Calculated properties

Calculations on Na2CoH5 [P4/mmm] with r²SCAN shifted to the HSE06 gap yield a photon energy at which the direct absorption coefficient reaches 1 μm⁻¹ of 3.32 eV, a calculated offset of the absorption onset above the band gap of 0.61 eV, a photon energy at which the direct absorption coefficient reaches 10 μm⁻¹ of 5.75 eV, an α_dir(589 nm) of 0.00 per μm and an ideal PCE at 0.5 μm absorber thickness (direct transitions only) of 2.6 %.
With r²SCAN shifted to the HSE06 gap, we obtain for FrO8ScSe2 [P-3, trigonal] a photon energy at which the direct absorption coefficient reaches 1 μm⁻¹ of 6.35 eV, a calculated offset of the absorption onset above the band gap of 0.13 eV, a photon energy at which the direct absorption coefficient reaches 10 μm⁻¹ of 6.62 eV, an α_dir(589 nm) of 0.00 per μm and an ideal PCE at 0.5 μm absorber thickness (direct transitions only) of 0.0 %.
Calculations on LiAc2BiO6 [P21/c] with r²SCAN shifted to the HSE06 gap yield a photon energy at which the direct absorption coefficient reaches 1 μm⁻¹ of 3.89 eV, a calculated offset of the absorption onset above the band gap of 0.25 eV, a photon energy at which the direct absorption coefficient reaches 10 μm⁻¹ of 4.05 eV, an α_dir(589 nm) of 0.00 per μm and an ideal PCE at 0.5 μm absorber thickness (direct transitions only) of 0.1 %.
With r²SCAN shifted to the HSE06 gap, we obtain for LiTiF5 (lithium titanium fluoride) [C2/c, monoclinic] a photon energy at which the direct absorption coefficient reaches 1 μm⁻¹ of 6.57 eV, a calculated offset of the absorption onset above the band gap of 0.19 eV, a photon energy at which the direct absorption coefficient reaches 10 μm⁻¹ of 6.94 eV, an α_dir(589 nm) of 0.00 per μm and an ideal PCE at 0.5 μm absorber thickness (direct transitions only) of 0.0 %.
With r²SCAN+U+rVV10 shifted to the HSE06 gap, we obtain for Co(OH)Cl [P63mc] a photon energy at which the direct absorption coefficient reaches 1 μm⁻¹ of 4.78 eV, a calculated offset of the absorption onset above the band gap of 0.22 eV, a photon energy at which the direct absorption coefficient reaches 10 μm⁻¹ of 4.96 eV, an α_dir(589 nm) of 0.00 per μm and an ideal PCE at 0.5 μm absorber thickness (direct transitions only) of 0.0 %.
With r²SCAN shifted to the HSE06 gap, we obtain for F6GeZn2 [P-31m, trigonal] a photon energy at which the direct absorption coefficient reaches 1 μm⁻¹ of 5.35 eV, a calculated offset of the absorption onset above the band gap of 0.44 eV, a photon energy at which the direct absorption coefficient reaches 10 μm⁻¹ of 5.72 eV, an α_dir(589 nm) of 0.00 per μm and an ideal PCE at 0.5 μm absorber thickness (direct transitions only) of 0.0 %.
With r²SCAN+U shifted to the HSE06 gap, we obtain for Mg3NiO4 [Cmmm] a photon energy at which the direct absorption coefficient reaches 1 μm⁻¹ of 5.45 eV, a calculated offset of the absorption onset above the band gap of 0.18 eV, a photon energy at which the direct absorption coefficient reaches 10 μm⁻¹ of 5.86 eV, an α_dir(589 nm) of 0.00 per μm and an ideal PCE at 0.5 μm absorber thickness (direct transitions only) of 0.0 %.
With r²SCAN shifted to the HSE06 gap, we obtain for ScGaS3 (scandium gallium sulfide) [Pnma, orthorhombic] a photon energy at which the direct absorption coefficient reaches 1 μm⁻¹ of 3.28 eV, a calculated offset of the absorption onset above the band gap of 0.25 eV, a photon energy at which the direct absorption coefficient reaches 10 μm⁻¹ of 3.60 eV, an α_dir(589 nm) of 0.00 per μm and an ideal PCE at 0.5 μm absorber thickness (direct transitions only) of 2.3 %.
With r²SCAN+U shifted to the HSE06 gap, we obtain for TlPbCeBr6 [P-31c] a photon energy at which the direct absorption coefficient reaches 1 μm⁻¹ of 5.49 eV, a calculated offset of the absorption onset above the band gap of 1.11 eV, a photon energy at which the direct absorption coefficient reaches 10 μm⁻¹ of 6.52 eV, an α_dir(589 nm) of 0.00 per μm and an ideal PCE at 0.5 μm absorber thickness (direct transitions only) of 0.0 %.
Calculations on Sr2CdNpO6 (strontium cadmium neptunium oxide) [P21/c, monoclinic] with r²SCAN shifted to the HSE06 gap yield a photon energy at which the direct absorption coefficient reaches 1 μm⁻¹ of 4.43 eV, a calculated offset of the absorption onset above the band gap of 0.63 eV, a photon energy at which the direct absorption coefficient reaches 10 μm⁻¹ of 4.70 eV, an α_dir(589 nm) of 0.00 per μm and an ideal PCE at 0.5 μm absorber thickness (direct transitions only) of 0.0 %.
Calculations on La2Be2SiO7 [P-421m] with r²SCAN shifted to the HSE06 gap yield a photon energy at which the direct absorption coefficient reaches 1 μm⁻¹ of 6.66 eV, a calculated offset of the absorption onset above the band gap of 0.09 eV, a photon energy at which the direct absorption coefficient reaches 10 μm⁻¹ of 7.02 eV, an α_dir(589 nm) of 0.00 per μm and an ideal PCE at 0.5 μm absorber thickness (direct transitions only) of 0.0 %.
With r²SCAN+U shifted to the HSE06 gap, we obtain for CsNiP3O9 [R3] a photon energy at which the direct absorption coefficient reaches 1 μm⁻¹ of 6.24 eV, a calculated offset of the absorption onset above the band gap of 0.01 eV, a photon energy at which the direct absorption coefficient reaches 10 μm⁻¹ of 7.33 eV, an α_dir(589 nm) of 0.00 per μm and an ideal PCE at 0.5 μm absorber thickness (direct transitions only) of 0.0 %.
Calculations on C38H30Cl2O2P2Ru [P-1, triclinic] with r²SCAN+rVV10 shifted to the HSE06 gap yield a photon energy at which the direct absorption coefficient reaches 1 μm⁻¹ of 4.36 eV, a calculated offset of the absorption onset above the band gap of 0.44 eV, a photon energy at which the direct absorption coefficient reaches 10 μm⁻¹ of 4.41 eV, an α_dir(589 nm) of 0.00 per μm and an ideal PCE at 0.5 μm absorber thickness (direct transitions only) of 0.0 %.
Calculations on C5H6O4S3 [C2/c, monoclinic] with r²SCAN+rVV10 shifted to the HSE06 gap yield a photon energy at which the direct absorption coefficient reaches 1 μm⁻¹ of 3.37 eV, a calculated offset of the absorption onset above the band gap of 0.14 eV, a photon energy at which the direct absorption coefficient reaches 10 μm⁻¹ of 3.39 eV, an α_dir(589 nm) of 0.00 per μm and an ideal PCE at 0.5 μm absorber thickness (direct transitions only) of 1.8 %.
With r²SCAN shifted to the HSE06 gap, we obtain for Sc2ZrF11 [Ibam] a photon energy at which the direct absorption coefficient reaches 1 μm⁻¹ of 2.94 eV, a calculated offset of the absorption onset above the band gap of 0.18 eV, a photon energy at which the direct absorption coefficient reaches 10 μm⁻¹ of 3.15 eV, an α_dir(589 nm) of 0.00 per μm and an ideal PCE at 0.5 μm absorber thickness (direct transitions only) of 4.8 %.
Calculations on Rb3ZnMn2F9 (rubidium zinc manganese fluoride) [P-3m1, trigonal] with r²SCAN+U shifted to the HSE06 gap yield a photon energy at which the direct absorption coefficient reaches 1 μm⁻¹ of 5.91 eV, a calculated offset of the absorption onset above the band gap of 0.69 eV, a photon energy at which the direct absorption coefficient reaches 10 μm⁻¹ of 7.89 eV, an α_dir(589 nm) of 0.00 per μm and an ideal PCE at 0.5 μm absorber thickness (direct transitions only) of 0.0 %.
With r²SCAN+rVV10 shifted to the HSE06 gap, we obtain for C5H4LiNO3S [P-1, triclinic] a photon energy at which the direct absorption coefficient reaches 1 μm⁻¹ of 5.22 eV, a calculated offset of the absorption onset above the band gap of 0.02 eV, a photon energy at which the direct absorption coefficient reaches 10 μm⁻¹ of 5.33 eV, an α_dir(589 nm) of 0.00 per μm and an ideal PCE at 0.5 μm absorber thickness (direct transitions only) of 0.0 %.
Calculations on AlC4LiN8Sr2 [C2/c, monoclinic] with r²SCAN shifted to the HSE06 gap yield a photon energy at which the direct absorption coefficient reaches 1 μm⁻¹ of 5.61 eV, a calculated offset of the absorption onset above the band gap of 0.78 eV, a photon energy at which the direct absorption coefficient reaches 10 μm⁻¹ of 6.03 eV, an α_dir(589 nm) of 0.00 per μm and an ideal PCE at 0.5 μm absorber thickness (direct transitions only) of 0.0 %.
With r²SCAN+U shifted to the HSE06 gap, we obtain for BaCo2O8P2 [P-3, trigonal] a photon energy at which the direct absorption coefficient reaches 1 μm⁻¹ of 5.17 eV, a calculated offset of the absorption onset above the band gap of 0.10 eV, a photon energy at which the direct absorption coefficient reaches 10 μm⁻¹ of 5.45 eV, an α_dir(589 nm) of 0.00 per μm and an ideal PCE at 0.5 μm absorber thickness (direct transitions only) of 0.0 %.
Calculations on As2BiO8Y [I-4m2, tetragonal] with r²SCAN shifted to the HSE06 gap + spin-orbit coupling yield a photon energy at which the direct absorption coefficient reaches 1 μm⁻¹ of 4.23 eV, a calculated offset of the absorption onset above the band gap of 0.07 eV, a photon energy at which the direct absorption coefficient reaches 10 μm⁻¹ of 4.56 eV, an α_dir(589 nm) of 0.00 per μm and an ideal PCE at 0.5 μm absorber thickness (direct transitions only) of 0.0 %.
Calculations on O7P2Pt [P21/c, monoclinic] with r²SCAN shifted to the HSE06 gap yield a photon energy at which the direct absorption coefficient reaches 1 μm⁻¹ of 3.71 eV, a calculated offset of the absorption onset above the band gap of 0.36 eV, a photon energy at which the direct absorption coefficient reaches 10 μm⁻¹ of 4.21 eV, an α_dir(589 nm) of 0.00 per μm and an ideal PCE at 0.5 μm absorber thickness (direct transitions only) of 0.6 %.
Calculations on C20H22N2O10 [P-1, triclinic] with r²SCAN+rVV10 shifted to the HSE06 gap yield a photon energy at which the direct absorption coefficient reaches 1 μm⁻¹ of 3.26 eV, a calculated offset of the absorption onset above the band gap of 0.11 eV, a photon energy at which the direct absorption coefficient reaches 10 μm⁻¹ of 3.70 eV, an α_dir(589 nm) of 0.00 per μm and an ideal PCE at 0.5 μm absorber thickness (direct transitions only) of 2.2 %.
Calculations on MnInF3 [Ama2] with r²SCAN+U shifted to the HSE06 gap yield a photon energy at which the direct absorption coefficient reaches 1 μm⁻¹ of 3.59 eV, a calculated offset of the absorption onset above the band gap of 0.56 eV, a photon energy at which the direct absorption coefficient reaches 10 μm⁻¹ of 3.75 eV, an α_dir(589 nm) of 0.00 per μm and an ideal PCE at 0.5 μm absorber thickness (direct transitions only) of 0.9 %.
With r²SCAN shifted to the HSE06 gap, we obtain for Li8ThSe6 [R-3] a photon energy at which the direct absorption coefficient reaches 1 μm⁻¹ of 4.07 eV, a calculated offset of the absorption onset above the band gap of 0.21 eV, a photon energy at which the direct absorption coefficient reaches 10 μm⁻¹ of 4.25 eV, an α_dir(589 nm) of 0.00 per μm and an ideal PCE at 0.5 μm absorber thickness (direct transitions only) of 0.0 %.